DFT results

Formula; System; Theory; Remark; Result
N at a subsurface interstitial site of the Ni/Si-terminated NiSi(111) surface; axes b < a < c, 1.3 N atoms/nm², most stable site up to 2.15 Å deep; r2SCAN+rVV10 on rescaled rev-vdW-DF2 geometries; the same calculation in rev-vdW-DF2 missed its lab check on pure metals; "energy change on absorbing one nitrogen atom from NH3 gas, leaving 3/2 H2 in the gas phase (negative if energy is released) 1.91 eV; energy relative to adsorbed N 1.76 eV"
subsurface interstitial B under the Al-terminated RuAl(100) surface; 1.4 B atoms/nm², most stable site up to 2.15 Å deep; RPBE on rescaled rev-vdW-DF2 geometries; "the same calculation in rev-vdW-DF2 missed its lab check on pure metals; metastable, as a structure with a displaced host atom lies lower"; "energy change on absorbing one boron atom from BH3 gas, leaving 3/2 H2 in the gas phase (negative if energy is released) 0.55 eV; energy relative to adsorbed B -0.27 eV"
subsurface interstitial N under the Rh(111) surface; 1.8 N atoms/nm², most stable site 2.15 to 4.3 Å deep; BEEF-vdW on rescaled rev-vdW-DF2 geometries; the same calculation in rev-vdW-DF2 missed its lab check on pure metals; "energy change on absorbing one nitrogen atom from NH3 gas, leaving 3/2 H2 in the gas phase (negative if energy is released) 2.66 eV; energy relative to adsorbed N 2.11 eV"
N at a subsurface interstitial site of Mo(111); 1.9 N/nm², most stable site at a depth of 2.15–4.3 Å; RPBE on rescaled rev-vdW-DF2 geometries; the same calculation in rev-vdW-DF2 missed its lab check on pure metals; "energy change on absorbing one nitrogen atom from NH3 gas, leaving 3/2 H2 in the gas phase (negative if energy is released) 1.42 eV; energy relative to adsorbed N 1.70 eV"
Si-terminated tetragonal WSi2(112) with subsurface interstitial F; 1.2 × 10¹⁴ F atoms/cm², most stable position down to a depth of 2.15 Å; BEEF-vdW on rescaled rev-vdW-DF2 geometries; the same calculation in rev-vdW-DF2 missed its lab check on pure metals; "solution energy E_sol of F relative to HF(g) − ½ H2(g) (E_sol < 0 exothermic) 2.53 eV; energy relative to adsorbed F 4.36 eV"
subsurface interstitial C under the stepped Ir(211) surface; 1.4 C atoms/nm², most stable site up to 2.15 Å deep; RPBE on rescaled rev-vdW-DF2 geometries; the same calculation in rev-vdW-DF2 missed its lab check on pure metals; "absorption energy E_abs (C from gaseous CH4 minus 2 H2, negative values exothermic) 2.64 eV; energy relative to adsorbed C 1.14 eV"
subsurface interstitial O under the Co/Si-terminated CoSi(100) surface; 1.3 O atoms/nm², most stable site up to 2.15 Å deep; rev-vdW-DF2; "this method missed its lab check on pure metals; the clean slab may be magnetic"; O incorporation energy referenced to gaseous H2O minus H2 (negative means exothermic) 2.19 eV
subsurface interstitial C under the Ta(110) surface; 1.6 C atoms/nm², most stable site 2.15 to 4.3 Å deep; BEEF-vdW on rescaled rev-vdW-DF2 geometries; the same calculation in rev-vdW-DF2 missed its lab check on pure metals; "absorption energy E_abs (C from gaseous CH4 minus 2 H2, negative values exothermic) 0.18 eV; energy relative to adsorbed C 0.06 eV"